Simulation summary

[HSE06] β-Ga2O3 in C2/m, S-vacancy pair (S(O)–V(Ga)), with the Ga site 4-coordinated by O (⟨d⟩ = 1.84 Å) and the O site 3-coordinated by Ga (⟨d⟩ = 1.91 Å), net spin moment 0 μ_B at q = -1, 1 μ_B at q = -2, q = -1 metastable (remark: the same atoms are lower as another defect; a lower electronic state was found; one charge is never the lowest (negative U); one vibration describes it poorly; such barriers missed their lab check, and real ones can be far lower): classical capture barrier from the configuration-coordinate curves (electron capture at charge -1) = 0.35 eV
[HISS] alpha-Al2O3, Sn-for-Al substitution, spin state with total moment 1 μB for defect charge 0 and 0 μB for defect charge -1 (remark: one charge is never the lowest (negative U); such barriers missed their lab check, and real ones can be far lower): classical capture barrier from the configuration-coordinate curves (electron capture at charge 0) = 0.24 eV, Marcus capture barrier (electron capture at charge 0) = 0.25 eV
[HSE06] 4H-SiC, Al-Al pair (Al(Si)–Al(Si)), at two h-type Si lattice sites, spin moment 1 μB in the -1 charge state and 0 μB in the -2 charge state (remark: the pair isn't bound at some charges; such barriers missed their lab check, and real ones can be far lower): classical capture barrier from the configuration-coordinate curves (electron capture at charge -1) = 1.96 eV, Marcus capture barrier (hole capture at charge -2) = 0.20 eV
[r2SCAN] wurtzite GaN in P6_3mc, Fe-N pair (Fe(Ga)–N(i)), spin magnetic moments of 3 and 4 μB in charge states +1 and 0, respectively, metastable in charge state +1 (remark: may be a broken-symmetry spin state; such barriers missed their lab check, and real ones can be far lower): classical capture barrier from the configuration-coordinate curves (electron capture at charge +1) = 0.34 eV, Marcus capture barrier (electron capture at charge +1) = 0.36 eV, classical capture barrier from the configuration-coordinate curves (hole capture at charge 0) = 0.12 eV, Marcus capture barrier (hole capture at charge 0) = 0.09 eV
[DD-r2SCAN] bixbyite In2O3, Se-for-O substitution, spin state with total moment 0 μB for defect charge +4 and 1 μB for defect charge +3 (remark: it has rearranged away from the named sites; one charge is never the lowest (negative U); the host also self-traps holes; such barriers missed their lab check, and real ones can be far lower): classical capture barrier from the configuration-coordinate curves (hole capture at charge +3) = 0.01 eV
[HSE06] wurtzite AlN, Li-for-Al substitution, spin state with total moment 1 μB for defect charge -1 and 0 μB for defect charge -2 (remark: such barriers missed their lab check, and real ones can be far lower): classical capture barrier from the configuration-coordinate curves (electron capture at charge -1) = 2.26 eV, Marcus capture barrier (hole capture at charge -2) = 0.30 eV